First-principles data

With r²SCAN+rVV10, we obtain for the etch step NF3(g) → 2 F (each on 2 Ni) + NF (on 4 Ni) (NF3 breaking its N-F bond) on clean Ni(100) (0.96 nm² cell) (remark: not checked against measurements) a reactant adsorption energy before reaction (negative means binding) of -0.65 eV and a ΔE_rxn (separated reactants → product) of -7.24 eV.
Calculations on F⁻-induced Ge–N scission under aqueous conditions in the GeF3-NH2 cluster model of an oxidized germanium nitride surface (3 further explicit waters, etchant at 1 mol/L, associative path) with ωB97M-V/SMD//B3LYP-D4 (remark: this method missed its lab check) yield a free energy of the fourth transition state (forming the Ge–F bond) with respect to the isolated reactants at 25 °C of -32.3 kJ/mol, a Gibbs free energy change from the separated reactants to the fourth intermediate (an adduct) at 25 °C of -106.2 kJ/mol, a free energy of TS5 (Ge-N bond breaking) at 25 °C with respect to the separated reactants of -34.0 kJ/mol and a relative Gibbs energy of the post-reaction complex (25 °C, separated reactants as zero) of -93.3 kJ/mol.
Calculations on an In atom (bonded to 6 O; to 5 O without the defect; 3.97 Å from the defect) at an O vacancy (charge 0; the missing O was bonded to 1 In and 2 Ga; nearest metals Ga at 1.5 Å, Ga at 1.7 Å, In at 2.7 Å, Ga at 3.3 Å and Zn at 3.6 Å) in amorphous In-Ga-Zn oxide (In:Ga:Zn = 3:2:1) with DFT-r2SCAN (remark: not checked against measurements; a learned potential made the glass; with the core hole its sign may differ) yield an In 1s binding energy shift without final-state effects, relative to the In average in the defect-free film of -0.21 eV and a change in the atom's initial-state In 1s binding energy on introducing the defect of -0.09 eV.
Calculations on outward diffusion of Si at the Al-terminated Al3Ti(110) surface (1.4 Si atoms/nm², from its most stable site 2.15 to 5 Å deep to that up to 2.15 Å deep) with rev-vdW-DF2 (remark: not checked against measurements; metastable, as a structure with a displaced host atom lies over 1 eV lower; the saddle leads to a state with a displaced host atom; not the effective barrier, as the route passes a lower minimum that would trap the atom) yield an energy of the saddle point relative to the starting site, without zero-point energy of 0.75 eV.
With DFT-HSE06, we obtain for S on C's site with added H near the interface of SiO2 on 4H-SiC(11-20) (2.2 Å into the 4H-SiC from interface 1) (remark: one site in one model; one charge is only metastable; this method missed its lab check) a thermodynamic charge-state transition energy (+1/0) measured from the valence band top of 4H-SiC of 3.14 eV.
Calculations on the reaction 1/2 I2(g) → I(surface) on initially adsorbate-free CoSi2(111) with an outermost Si-Co-Si trilayer, bearing 0.9 adsorbed I atoms per nm² (1.10 nm² cell) with rev-vdW-DF2//r²SCAN+rVV10 (remark: not checked against measurements) yield a mean reaction energy between zero coverage and this coverage of -1.45 eV.
With HSE06 ΔSCF on r²SCAN+rVV10 geometries, we obtain for a Ni atom (in C5H5Ni; bonded to 5 C, and to O of the surface) of the adsorbed product of the step O-H* + NiCp2 → O-Ni(C5H5)* + CpH on α-cristobalite SiO2(101) with 4.9 single silanols per nm² (coverage 0.61 per nm²) (remark: its lab check passed, but had no case like this; its calibration, in a metal, may not carry over; the product may have lower forms; less sure, as electrons probably drifted into a level that the hole pulls down; about the mean of a spin-split line; functionals disagree widely; less sure for a transition metal in a compound) a Ni 2p3/2 BE (vs. E_vac of the adsorbate-free surface, one-point calibration to experiment) of 861.60 eV.
Calculations on interstitial molecular O2 in amorphous gallium zinc oxide (Ga:Zn = 1:1) (at a site beside a void where it rests at charge 0 as a triplet O2 molecule, with O bonded to Zn at 2.36 Å, and O bonded to no metal) with DD-PBE0 (remark: a learned potential made the glass; not checked against measurements, and a related check on crystals missed; one site in one model) yield an E_CBM - E(0/-2) of 1.46 eV, an E_CBM - E(0/-1) of 1.59 eV and an E_CBM - E(-1/-2) of 1.33 eV.
Calculations on a Ga vacancy near the Al2O3/As-terminated In0.5Ga0.5As(001) interface (2.4 Å into the In0.5Ga0.5As from interface 2, the lower As-terminated (001) face of In0.5Ga0.5As against Al2O3, at a site bonded to 4 As, Fermi level at the VBM of In0.5Ga0.5As, against α-Ga) with DFT-HSE06 (remark: one site in one model; not converged with the cell's size; a hybrid's energy for a metal is a doubtful reference; not checked against measurements) yield a formation energy (q = -2) of 4.27 eV and a formation energy (q = -3) of 5.01 eV.
Calculations on iron substituting for indium (Fe(In)) in cubic InP [F-43m, cubic] (charge -1, spin 2, about D2d symmetry, nucleus: In with 4 P at 2.56 Å, 8.34 Å from the atom with the most spin, mean of 8 alike) with DFT-HSE06 yield a spin-up minus spin-down electron count in the atom's Voronoi cell of 0.001 electrons.
With HSE06 on r²SCAN geometries, we obtain for an O atom (bonded to 3 In; 3.00 Å from the defect) at an O vacancy (charge 0; the missing O was bonded to 3 In; nearest metals In at 1.8 Å, In at 2.0 Å, In at 2.6 Å, In at 3.5 Å and In at 3.8 Å) in In2O3 with an amorphous structure (remark: such values missed their lab check; a learned potential made the glass; the structure isn't a minimum in HSE06) a NQCC C_Q for ¹⁷O of 5.83 MHz.
With optB88-vdW//rev-vdW-DF2, we obtain for CH2OH on the hfac-covered Rh(111) surface (1.3 hfac nm⁻²) (1.57 nm² cell, hfac: hexafluoroacetylacetonate) (remark: the same calculation in rev-vdW-DF2 missed its lab check on clean surfaces) a formation energy referenced to gas-phase CH4, H2O and H2 of 0.49 eV.
Calculations on the reaction IrCp(CO)2(g) + 15/7 AlH(CH3)2(g) → IrAl(s) + 8/7 AlCp(g) + 2 CO(g) + 25/7 CH4(g) with ωB97M-V with measured sublimation enthalpies and rev-vdW-DF2's formation energy of the solid (remark: this method missed its lab check) yield a reaction enthalpy at 298 K of -2.94 eV.
Calculations on an unsupported 8-cation-layer Hf0.5Zr0.5O2 (011) slab cleaved from the antipolar Pbca phase (indexed on a 10.0 × 5.2 × 5.1 Å cell, Hf and Zr in alternate planes, with 3 H2O taken up on each face per 73 Å² cell) with r²SCAN+rVV10 (remark: not checked against measurements; sensitive to the arrangement of H; the k-mesh can miss a band edge) yield a depth of the valence band maximum below the higher of the two surface vacuum levels of 6.79 eV, an IE (lower-E_vac face) of 6.67 eV, a higher-vacuum-level-side electron affinity of 2.36 eV, a lower-vacuum-level-side electron affinity of 2.25 eV and a calculated band gap (counting any surface states) of 4.42 eV.
Calculations on the reaction CuCl* → Cu* + Cl* on Al/Cu-terminated η2-CuAl(001) (axes b < c < a) with harmonic transition-state theory on r²SCAN+rVV10//rev-vdW-DF2 (remark: the same calculation in rev-vdW-DF2 missed its lab check on barriers) yield a 200 °C forward rate constant, log10(k/s⁻¹) of 6.1, a 300 °C forward rate constant, log10(k/s⁻¹) of 7.3, a 400 °C forward rate constant, log10(k/s⁻¹) of 8.0, a log10 of the reverse rate constant in s⁻¹ at 300 °C, per site at unit coverages of 10.6 and a log₁₀ of the surface reaction probability per collision from the gas phase at 300 °C of 0.0.
Calculations on a Ga vacancy near the interface of Al2O3 on Ga-terminated GaAs(001) (6.1 Å into the GaAs from interface 1, the upper cation-terminated (001) face of GaAs against Al2O3, at a site bonded to 4 As) with HISS (remark: one site in one model; shallow levels aren't counted; the defect moves or rebonds away from this site) yield a stable charge state at the VBM of GaAs of 1 e and a favored charge state under n-type-limit conditions, E_F = E_C of GaAs of -3 e.
Calculations on an O atom (bonded to 4 Zn; 2.97 Å from the defect) at an O vacancy (charge 0; the missing O was bonded to 1 Ga and 2 Zn; nearest metals Zn at 1.6 Å, Zn at 1.6 Å, Ga at 1.6 Å, Zn at 3.3 Å and Zn at 3.4 Å) in amorphous Ga-Zn oxide (Ga:Zn = 1:2) with LAK on r²SCAN geometries (remark: such values missed their lab check; a learned potential made the glass) yield a NQCC C_Q for ¹⁷O of -2.14 MHz.
With RPBE on r²SCAN geometries, we obtain for La on Ta's site in amorphous TaC (mean over sites) (remark: not checked against measurements; a learned potential made the glass; sites were chosen for an easy hop of the host's atom) a vacancy binding energy, E_b, with a neighbouring Ta vacancy (positive if attractive) of 1.82 eV.
With DFT-r2SCAN, we obtain for a Ga atom (bonded to 4 O; 3.45 Å from the defect) at an O vacancy with one H 2.5 Å away (charge -1; as H on metal; the missing O was bonded to 3 Ga; the metals nearest to the vacant site are Ga at 1.1 Å, Ga at 1.6 Å, Ga at 2.5 Å, Ga at 3.1 Å and Ga at 3.4 Å) in Ga2O3 with an amorphous structure (remark: such values missed their lab check; a learned potential made the glass; metals trap two of the electrons) a ⁷¹Ga QCC (C_Q) of 26.4 MHz and a η_Q of 0.84.
Calculations on a free-standing (0001) film of 7 cation layers cut from wurtzite (P63mc) GaN (2×2 cell, with 3 × (OH⁻ added on the positive face and H⁺ added on the negative face), doped with 1 Sc for Ga per 35 Å² cell, dopants in the outermost cation layer at the polarization's positive face) with LDA on r²SCAN+rVV10 geometries (remark: not checked against measurements) yield a solution energy (taking up rock-salt ScN and giving off wurtzite GaN) of -0.671 eV per Sc.
With self-consistent HSE06 on r²SCAN+rVV10 geometries, we obtain for a short-circuited Pt(001)/BaTiO3(001)/Pt(001) capacitor with a tetragonal P4mm film (17 cation planes thick, ending in BaO, fcc Pt strained to fit the film, abrupt single-domain model) (remark: the same calculation in HSE06 missed its lab check; a hybrid is unreliable in the metal) an electron SBH at the interface on the tail side of the polarization vector of 1.16 eV, an electron injection barrier at the electrode to which the polarization points of 1.64 eV, a p-type SBH (polarization away from the interface) of 2.18 eV and a hole SBH at the interface on the head side of the polarization vector of 1.70 eV.
Calculations on the reaction CH2C(O)CHCHCHC* + O* → CH2C(O)CCHCHC* + OH* on Pt(111) with RPBE//rev-vdW-DF2 yield a barrier height from the separately adsorbed reactants of 0.87 eV.
Calculations on a lanthanum–lithium defect pair (La(Hf)–Li(i)) in monoclinic HfO2 (charge +2, spin 1, about C1 symmetry, nucleus: O with 1 O at 2.10 Å and 4 Hf at 2.17 to 2.49 Å, 4.81 Å from the atom with the most spin) with r²SCAN on HSE06 geometries (remark: in a test radical the isotropic part was over 25% off the all-electron value) yield a ¹⁷O isotropic hyperfine coupling constant of -45.0 MHz and an anisotropic part b of the ¹⁷O hyperfine interaction (A∥ = a_iso + 2b) of -35.7 MHz.
Calculations on platinum in an interstitial position (Pt(i)) in hexagonal Ti2AlC [P63/mmc, hexagonal] with DFT-r2SCAN (remark: not checked against measurements) yield a solution energy of Pt relative to bulk Pt of -0.93 eV.
Calculations on a selenium–hydrogen defect pair (Se(As)–H(i)) in zinc-blende GaAs [F-43m, cubic] (charge +1, spin 1/2, about C3v symmetry, nucleus: Ga with 1 H at 1.69 Å and 3 As at 2.42 Å, 3.45 Å from the atom with the most spin) with PBEsol on HSE06 geometries (remark: this charge is never the stable one; the isotropic part lacks core polarization) yield an isotropic hyperfine parameter a(⁶⁹Ga) of 346 MHz and a ⁶⁹Ga anisotropic hyperfine parameter b (A∥ = a + 2b) of 71.2 MHz.
With DFT-r2SCAN, we obtain for tungsten substituting for aluminum (W(Al)) in corundum (Al2O3) (net spin 2 μB at charge +1 and 3 μB at charge 0) (remark: a lower state was found; such values missed their lab check) an emission FWHM at 0 K for electron capture in charge state +1 of 0.75 eV and a PL band width W(0 K) for hole capture by the 0 state of 0.73 eV.
Calculations on intact adsorbed hexafluoroacetylacetone (enol) on hydroxylated wurtzite ZnO(0001) with a bridging OH density of 5.6 × 10¹⁴ cm⁻² (coverage 0.92 per nm²) with r²SCAN on r²SCAN+rVV10 geometries (remark: the slab has an unscreened polarization field; a bond of the surface opens) yield an adsorbate-induced VL shift vs. the surface before adsorption of 1.78 eV.
With transition-state theory on r²SCAN+rVV10, we obtain for one HCl molecule in amorphous-phase GeSe2 (at one cell's bottleneck, centred 1.99 Å from the nearest atom of the undisturbed glass, closest contact H to Se 2.02 Å) (remark: not checked against measurements; a learned potential made the glass; a lower path may be missing; uncertain by an order of magnitude or more; a real film may be far more permeable) a log_10 of the 200 °C dilute-gas permeability through that cell, expressed in mol s⁻¹ m⁻¹ Pa⁻¹ of -20.8 and a log_10 of the 400 °C dilute-gas permeability through that cell, expressed in mol s⁻¹ m⁻¹ Pa⁻¹ of -19.1.
Calculations on aqueous Ga-As scission with HF as the etching species (Ga(OH)2(H2O)-AsH2 cluster for GaAs) (1 further explicit water, etchant at 1 mol/L, a path on which the metal first binds the new group) with PBE0-D3(BJ)/SMD//B3LYP-D4 (remark: this method missed its lab check; the change with temperature is unreliable; the metal has fewer neighbors than in many solids, so may react far more easily than its film; the metal may hold too few waters; ωB97M-V's barriers on metals are below measured ones) yield a common logarithm of the transition-state theory (TST) rate per bond per second in 1 molar etchant at 80 °C of 3.2.
With rev-vdW-DF2, we obtain for near-surface outward diffusion of atomic H in the Si-terminated ZrSi2(021) slab (axes c < a < b, 1.6 H atoms/nm², from its most stable site up to 2.58 Å deep to that on the surface) (remark: not checked against measurements) an effective barrier for the overall process, ZPE not included of 0.01 eV, a ΔE_ZPE (transition state minus initial state) of -0.01 eV and a frequency prefactor evaluated at 300 °C of 8.3e+12 s⁻¹.
With r²SCAN+rVV10, we obtain for wurtzite AlN co-doped with Mg (8.33% of cation sites) and Si (8.33% of cation sites) ((0001) film at +3% biaxial strain, one quasi-random Al40Mg4Si4N48 cell, uniform polarization reversal through the layered hexagonal structure) a V/N_cation at the transition state of 18.87 Å³, a transition-state c/a ratio of 1.327 and a calculated band gap (at the transition state) of 3.75 eV.
With LAK on r²SCAN geometries, we obtain for an O atom (bonded to 1 In and 3 Zn at 1.88 to 2.15 Å) in amorphous In-Zn oxide (In:Zn = 1:5) (defect-free, quenched sample 4) (remark: such values missed their lab check; a learned potential made the glass; the sign means little, as η is near 1) a NQCC C_Q for ¹⁷O of 1.88 MHz.